Crystal	Symmetry	System	Method	Calculated band gap Eg [eV]
monoclinic CoFePdNi	No. 10	-	BEEF-vdW	0.0
tetragonal ScPtAg	No. 129	(0 0 1) surface, 8.7 Å thin film	rev-vdW-DF2	0.0